Relaxed structures from a DFT study of Si on C's site near the interface of Al2O3 on 4H-SiC(0001)

They can include metastable forms and reference structures, such as a clean host or a free molecule. Learned potentials proposed many of the starting structures, and made any amorphous part.

A periodic cell (Al100C149H8O162Si151, charge -2), relaxed in HSE06:
570
Lattice="10.6706 11.0892 0 -11.5242 11.0892 0 0.2194 0.2714 24.2736" pbc="T T T"
Si 3.473 7.44 0.004
C 7.744 11.872 0.117
C -0.802 3.05 0.213
C -3.806 3.724 0.223
C -4.617 6.642 0.231
C 0.35 8.201 0.181
C -5.508 9.611 0.188
C 5.618 9.629 0.21
C 2.609 10.376 0.203
C -3.339 11.868 0.168
C -1.185 14.175 0.233
C -7.2 15.405 0.201
C 3.851 15.521 0.186
C -4.936 17.701 0.201
C 0.012 19.306 0.208
C 0.053 0.072 0.294
C -7.674 7.511 0.285
C -2.463 8.898 0.28
C -8.506 10.473 0.285
C -0.42 11.199 0.281
C -6.332 12.55 0.337
C 4.741 12.581 0.301
C 1.787 13.412 0.346
C -4.186 14.798 0.253
C -2.85 19.995 0.27
C 2.217 2.316 0.36
C 1.23 5.149 0.393
C -1.66 5.948 0.44
C 0.882 16.323 0.377
C -2.015 17.056 0.446
Si -2.509 2.494 0.783
Si 4.926 5.997 0.78
Si -6.365 6.181 0.768
Si -4.22 8.384 0.814
Si 6.897 8.385 0.794
Si 0.897 9.9 0.801
Si -5.019 11.324 0.819
Si 6.063 11.34 0.799
Si -2.895 13.583 0.816
Si 5.16 14.327 0.843
Si 0.454 1.825 0.867
Si -3.387 5.424 0.909
Si 1.517 6.941 0.857
Si -7.174 9.201 0.904
Si -10.221 9.893 0.894
Si -2.103 10.661 0.903
Si 8.991 10.671 0.858
Si 3.031 12.064 0.864
Si 0.036 12.922 0.88
Si -5.883 14.278 0.867
Si -3.729 16.504 0.908
Si 1.273 18.103 0.875
Si 2.641 4.023 1.003
Si -1.237 7.69 0.986
Si 3.943 9.337 0.994
Si -8.027 12.146 0.99
Si 2.209 15.119 0.999
Si -1.602 18.786 0.989
Si -0.437 4.682 1.065
Si -0.791 15.816 1.069
C -2.504 2.506 2.725
C -6.368 6.213 2.711
C 4.767 6.184 2.716
C -4.204 8.419 2.734
C 6.911 8.415 2.722
C 0.89 9.913 2.738
C -5.054 11.364 2.745
C 6.04 11.374 2.731
C 0.489 1.79 2.772
C 2.62 4.006 2.85
C -3.377 5.451 2.797
C 1.739 6.951 2.766
C -1.224 7.684 2.847
C -7.208 9.194 2.784
C -10.181 9.916 2.787
C -2.089 10.642 2.794
C 9.02 10.658 2.761
C -8.051 12.137 2.836
C 3.038 12.118 2.771
C 0.066 12.881 2.783
C -2.911 13.592 2.75
C -5.907 14.328 2.773
C 5.167 14.339 2.751
C 2.188 15.098 2.848
C -3.774 16.541 2.8
C 1.321 18.049 2.785
C -0.391 4.719 2.895
C 3.909 9.194 2.851
C -0.796 15.819 2.901
C -1.638 18.787 2.85
Si -1.233 1.291 3.39
Si -2.113 4.215 3.436
Si -5.092 4.976 3.387
Si 3.054 5.744 3.393
Si -2.945 7.185 3.411
Si -5.919 7.932 3.366
Si 5.194 7.925 3.362
Si -8.911 8.681 3.416
Si 2.178 8.687 3.387
Si -0.799 9.422 3.412
Si -3.788 10.14 3.398
Si 7.311 10.147 3.375
Si -6.753 10.898 3.419
Si 4.337 10.91 3.421
Si -9.769 11.638 3.418
Si 1.333 11.625 3.39
Si -1.647 12.37 3.404
Si -4.619 13.091 3.381
Si 6.46 13.1 3.362
Si 3.474 13.841 3.408
Si -7.605 13.863 3.44
Si -2.515 15.305 3.444
Si -5.484 16.055 3.405
Si 2.615 16.832 3.413
Si -3.358 18.278 3.411
Si -1.226 20.521 3.42
Si 0.909 3.495 3.457
Si 0.051 6.46 3.462
Si 0.487 14.582 3.465
Si -0.365 17.558 3.468
C -1.228 1.292 5.295
C 0.913 3.497 5.335
C -2.095 4.232 5.323
C 3.048 5.734 5.297
C 0.055 6.457 5.338
C -2.943 7.196 5.305
C -5.925 7.936 5.278
C 5.183 7.93 5.277
C -8.909 8.678 5.311
C 2.182 8.676 5.293
C -0.798 9.423 5.306
C -3.791 10.146 5.296
C 7.308 10.15 5.281
C -6.772 10.896 5.308
C 4.326 10.907 5.31
C -9.765 11.636 5.31
C 1.334 11.63 5.295
C -1.65 12.376 5.306
C -4.636 13.103 5.289
C 6.455 13.109 5.275
C -7.618 13.857 5.324
C 3.47 13.85 5.305
C 0.486 14.586 5.342
C -2.512 15.321 5.331
C -5.494 16.069 5.301
C 5.587 16.073 5.288
C 2.615 16.82 5.311
C -0.369 17.552 5.345
C -3.362 18.287 5.307
C -1.226 20.519 5.31
Si 0.479 1.773 5.936
Si 2.623 4.005 5.931
Si -0.38 4.73 5.941
Si -3.375 5.473 5.923
Si 4.755 6.218 5.922
Si 1.765 6.956 5.934
Si -1.232 7.698 5.925
Si -4.222 8.427 5.922
Si 6.879 8.43 5.919
Si -7.2 9.169 5.926
Si 3.898 9.169 5.907
Si 0.909 9.907 5.922
Si -2.083 10.649 5.919
Si 9.01 10.655 5.918
Si -5.064 11.38 5.921
Si 6.031 11.386 5.913
Si -8.055 12.128 5.927
Si 3.039 12.127 5.922
Si 0.058 12.857 5.934
Si -2.938 13.598 5.934
Si 8.149 13.6 5.926
Si -5.905 14.346 5.925
Si 5.18 14.345 5.911
Si 2.195 15.088 5.933
Si -3.789 16.564 5.932
Si 4.32 17.308 5.925
Si 1.338 18.044 5.948
Si -1.657 18.791 5.932
Si 0.482 20.999 5.933
Si -0.801 15.821 5.95
C 0.482 1.772 7.821
C 2.619 4.002 7.819
C -0.379 4.731 7.824
C -3.363 5.482 7.806
C 4.751 6.22 7.814
C 1.763 6.947 7.821
C -1.232 7.702 7.803
C -4.226 8.431 7.81
C 6.874 8.435 7.81
C -7.206 9.172 7.821
C 3.891 9.172 7.81
C 0.912 9.902 7.81
C -2.088 10.655 7.805
C 9.008 10.657 7.806
C -5.076 11.381 7.805
C 6.021 11.383 7.8
C -8.058 12.131 7.81
C 3.037 12.132 7.808
C 0.057 12.862 7.821
C -2.949 13.604 7.823
C 8.145 13.603 7.816
C -5.908 14.355 7.812
C 5.184 14.354 7.804
C 2.192 15.089 7.823
C -0.804 15.823 7.834
C -3.784 16.574 7.814
C 4.322 17.31 7.816
C 1.334 18.037 7.834
C -1.658 18.795 7.811
C 0.484 20.991 7.819
Si -0.814 2.999 8.433
Si -1.658 5.983 8.439
Si 3.467 7.45 8.449
Si 0.477 8.175 8.443
Si -2.519 8.929 8.436
Si 8.578 8.931 8.442
Si 2.612 10.411 8.446
Si -0.372 11.129 8.431
Si -3.381 11.875 8.44
Si 7.713 11.875 8.44
Si -6.345 12.627 8.425
Si 4.749 12.626 8.421
Si -9.33 13.365 8.443
Si 1.767 13.363 8.447
Si -1.238 14.088 8.44
Si -7.194 15.583 8.438
Si 3.902 15.582 8.438
Si -0.801 22.219 8.437
Si 1.331 5.223 8.454
Si -4.638 6.706 8.455
Si -5.499 9.659 8.46
Si 5.596 9.661 8.456
Si -8.485 10.412 8.452
Si -4.207 14.865 8.462
Si 6.885 14.863 8.454
Si 0.905 16.311 8.464
Si -2.083 17.077 8.452
Si -5.063 17.798 8.456
Si 3.039 18.537 8.457
Si 0.047 19.265 8.457
C -0.829 2.986 10.312
C -1.641 6.002 10.31
C -4.632 6.704 10.339
C 3.455 7.447 10.347
C 0.484 8.164 10.335
C -2.525 8.939 10.313
C 8.569 8.941 10.32
C -0.37 11.118 10.313
C -3.406 11.871 10.333
C 7.688 11.871 10.335
C -6.347 12.643 10.293
C 4.747 12.643 10.293
C -1.255 14.077 10.321
C -7.196 15.579 10.331
C 3.901 15.579 10.333
C -2.07 17.097 10.324
C -5.061 17.796 10.34
C -0.798 22.206 10.322
C 1.327 5.207 10.36
C -5.511 9.655 10.364
C 5.582 9.659 10.363
C -8.488 10.427 10.354
C 2.609 10.428 10.351
C -9.327 13.372 10.352
C 1.77 13.373 10.357
C -4.201 14.891 10.378
C 6.895 14.888 10.371
C 0.898 16.296 10.371
C 3.028 18.535 10.354
C 0.053 19.253 10.352
Si 0.473 1.764 10.897
Si 2.625 4.007 10.942
Si -0.411 4.726 10.934
Si 4.761 6.223 10.939
Si 0.906 9.883 10.942
Si -2.099 10.658 10.904
Si 8.994 10.658 10.912
Si 0.047 12.851 10.899
Si -2.972 13.592 10.902
Si 8.126 13.591 10.895
Si -5.903 14.358 10.92
Si 5.193 14.356 10.918
Si 2.198 15.095 10.947
Si -0.843 15.818 10.948
Si 4.336 17.31 10.941
Si -3.31 5.545 11.031
Si 1.752 6.924 10.961
Si -1.239 7.725 10.951
Si -4.221 8.422 10.993
Si 6.87 8.426 10.996
Si -7.22 9.17 10.956
Si 3.874 9.171 10.956
Si -5.121 11.386 10.973
Si 5.972 11.387 10.978
Si -8.035 12.158 10.952
Si 3.061 12.159 10.957
Si -3.741 16.641 11.043
Si 1.324 18.012 10.97
Si -1.674 18.819 10.975
Si 0.481 20.972 10.956
H 0.496 1.726 12.372
H 4.729 6.196 12.429
H 0.072 12.803 12.374
H 4.307 17.282 12.431
O -0.527 4.656 12.515
O -2.021 10.742 12.537
O 9.059 10.741 12.546
O -0.972 15.762 12.529
O 2.778 4.027 12.62
O 1.837 6.881 12.622
O -1.345 7.902 12.601
O -4.18 8.286 12.59
O 6.897 8.299 12.593
O -7.339 9.268 12.604
O 3.748 9.267 12.607
O 0.884 9.687 12.583
O -5.349 11.443 12.6
O 5.741 11.45 12.608
O -7.892 12.254 12.624
O 3.201 12.257 12.632
O -3.099 13.519 12.56
O 8.008 13.523 12.555
O -5.918 14.288 12.59
O 5.18 14.285 12.591
O 2.353 15.119 12.626
O 1.408 17.967 12.634
O -1.795 19.005 12.628
O 0.47 20.774 12.596
O -3.094 5.717 12.658
O -3.538 16.82 12.67
Al -2.975 7.432 13.549
Al -6.848 10.841 13.47
Al 4.237 10.843 13.487
Al -7.513 14.004 13.548
Al 3.588 14.014 13.558
Al -3.445 18.539 13.585
Al -1.737 4.107 13.661
Al 2.019 8.5 13.669
Al -0.921 9.443 13.677
Al -1.968 12.147 13.748
Al 6.468 13.449 13.743
Al -2.182 15.216 13.683
Al 1.576 19.604 13.675
Al -1.392 20.526 13.72
Al 9.121 12.141 13.752
Al -4.622 13.455 13.752
Al 2.548 5.433 13.932
Al 2.127 16.544 13.926
O -0.781 2.622 14.144
O -1.209 13.724 14.133
O -0.621 11.131 14.402
O 10.47 11.127 14.402
O -3.365 3.778 14.561
O -2.38 8.894 14.605
O -8.387 10.165 14.578
O 2.711 10.164 14.588
O -3.574 12.12 14.603
O 7.514 12.133 14.605
O -6.4 13.041 14.618
O 4.687 13.058 14.645
O -3.802 14.881 14.575
O -2.858 20 14.646
O 3.916 4.395 14.726
O 2.875 7.092 14.72
O 3.5 15.511 14.721
O 2.462 18.216 14.714
O 0.482 8.775 14.753
O 0.032 19.867 14.781
O 1.255 4.553 14.944
Al -10.013 11.07 14.869
Al 1.091 11.072 14.872
O -9.501 12.782 14.856
O 1.571 12.794 14.881
O 0.825 15.694 14.941
O -1.334 5.232 15.048
Al 0.7 2.807 15.057
O -5.938 10.454 15.109
O 5.14 10.487 15.137
Al 0.264 13.939 15.059
O -1.787 16.331 15.071
O -3.474 6.823 15.234
O -3.955 17.934 15.254
Al -3.165 5.131 15.701
Al -3.658 16.252 15.739
Al -4.419 11.181 15.788
Al 6.655 11.223 15.798
Al 0.144 5.497 15.973
Al -7.273 9.653 16.048
Al -0.306 16.64 15.956
Al 3.82 9.641 16.085
Al -2.931 8.378 16.211
Al -6.806 12.502 16.233
Al 4.275 12.513 16.272
Al -3.447 19.507 16.279
Al -7.11 15.504 16.418
Al 3.996 15.514 16.416
Al 2.856 7.19 16.488
Al 2.44 18.312 16.469
O -0.121 2.386 16.642
O 0.988 6.895 16.598
Al 0.411 8.625 16.575
O -10.506 10.713 16.614
O 0.56 10.669 16.611
O -0.562 13.578 16.638
O 0.572 18.012 16.644
Al -0.068 19.749 16.619
O -5.331 15.462 16.709
O 5.789 15.48 16.742
O 4.509 8.045 16.815
O -8.791 8.92 16.812
O 2.294 8.915 16.84
O -6.553 8.077 16.855
O -3.704 10.001 16.881
O 7.357 10.085 16.917
O -5.16 12.46 16.873
O 5.94 12.52 16.895
O -7.636 11.154 16.983
O 3.434 11.152 17.014
O -1.36 8.422 17.114
O 3.567 13.911 17.137
O -7.479 13.882 17.151
O 2.83 16.693 17.229
O -1.839 19.612 17.155
O -2.248 5.003 17.291
O 3.235 5.544 17.26
O -2.752 16.256 17.322
Al -0.248 12.063 17.471
Al 0.259 0.962 17.604
O 0.336 4.71 17.625
O -0.169 15.897 17.608
Al -1.051 3.55 17.748
O -3.785 7.443 17.728
Al -4.726 14.038 17.657
Al 6.426 14.062 17.707
Al -1.607 14.772 17.694
O 7.171 7.553 17.789
Al -9.155 10.464 17.84
Al 1.897 10.487 17.87
O -3.055 13.739 17.934
O 8.109 13.706 18.088
Al -5.437 7.842 18.227
O 1.347 12.23 18.327
Al 1.378 16.438 18.322
Al 1.874 5.166 18.426
Al -2.532 6.357 18.356
Al 5.376 7.83 18.397
O -1.579 11.416 18.383
O -9.646 12.185 18.401
Al -3.002 17.643 18.413
O 0.608 8.966 18.622
O 9.691 11.241 18.58
Al -8.217 13.208 18.615
Al 2.722 13.303 18.575
O 0.16 20.232 18.628
Al 7.063 10.346 18.704
Al -3.774 10.359 18.69
Al -1.121 8.779 18.913
O -5.398 9.515 18.942
O 5.476 9.635 18.917
Al -1.645 20.221 18.984
O 1.831 14.805 19.089
O -0.454 2.616 19.242
O 2.377 3.554 19.215
O -8.29 9.966 19.266
O -1.131 14.012 19.26
O 5.694 14.575 19.342
O -1.279 7.053 19.364
O 2.584 10.075 19.417
Al 8.708 12.549 19.417
Al -2.379 12.664 19.376
O -5.309 14.507 19.359
O -1.743 18.392 19.411
O 5.479 6.298 19.528
O -5.749 6.514 19.538
O -4.131 11.935 19.546
O -6.886 12.277 19.491
O 4.051 12.347 19.497
O -2.672 9.345 19.628
O 8.175 9.381 19.631
O 6.922 11.957 19.552
O 1.275 17.664 19.641
O 1.664 6.383 19.708
O 3.729 7.926 19.658
Al -6.701 10.474 19.674
O -3.035 5.442 19.768
Al 1.972 8.355 19.766
Al 4.195 10.521 19.768
O -3.314 16.581 19.812
Al 1.376 19.592 19.839
Al -4.702 5.124 19.976
Al 0.375 14.303 19.994
Al -4.958 16.126 20.002
Al 1.011 2.862 20.145
Al 5.414 13.178 20.445
Al -5.495 13.094 20.455
O -7.728 8.176 20.672
Al -1.73 6.212 20.923
Al 4.427 6.953 20.912
O 0.839 12.972 20.945
Al -2.035 17.417 20.929
O -1.341 20.81 20.996
Al -6.667 6.949 21.1
O -1.814 12.163 21.085
O -10.009 12.483 21.074
O 0.143 15.58 21.131
O 0.669 4.194 21.214
O -0.641 9.64 21.166
O 9.147 12.247 21.227
Al 8.458 9.208 21.43
O -6.54 10.356 21.449
Al 1.085 17.071 21.433
Al 1.47 5.881 21.455
Al -2.431 9.229 21.459
O 4.363 10.461 21.541
Al -0.101 11.436 21.537
Al 10.708 11.378 21.508
O 3.921 13.795 21.526
O 0.963 20.333 21.507
O -2.833 7.409 21.632
O 1.69 8.503 21.563
O -7.067 13.666 21.611
O 2.976 16.638 21.618
O 3.433 5.589 21.664
O 5.813 7.841 21.701
O -0.463 18.081 21.735
O -3.193 18.501 21.726
O -4.688 5.171 21.804
O -0.189 6.739 21.75
Al 2.367 12.772 21.832
O -4.2 13.405 21.8
O 6.696 13.424 21.799
O -5.024 16.17 21.828
O -5.367 7.916 21.893
O 1.754 11.132 21.94
O -1.907 4.647 22.012
O 7.148 10.329 21.978
O -3.737 10.372 21.963
Al -8.044 9.376 22.075
Al -8.507 12.563 22.135
O -2.26 15.836 22.088
Al 0.057 8.428 22.447
Al -3.037 12.015 22.398
Al 7.741 11.992 22.37
Al -3.497 3.939 22.532
Al 5.566 9.508 22.499
Al -5.266 9.648 22.483
Al 2.782 9.826 22.459
Al -4.607 17.85 22.521
Al -0.442 19.75 22.509
Al -4.193 6.821 22.568
Al -3.81 15.018 22.564
Al -7.534 15.194 22.603
Al 3.482 15.219 22.628
Al -0.29 4.237 22.736
Al -0.657 15.364 22.75
O 3.822 8.372 22.765
O -8.298 10.998 23.065
O -2.193 20.282 23.145
O 2.631 2.842 23.186
O 1.194 5.264 23.249
O -7.605 8.055 23.152
O -1.787 9.041 23.182
O -11.114 11.366 23.155
O -0.568 11.647 23.191
O 2.167 13.941 23.17
O 0.814 16.399 23.234
H -6.13 12.842 23.517
H 4.953 12.849 23.479
H -1.386 6.274 23.625
H -1.762 17.385 23.633
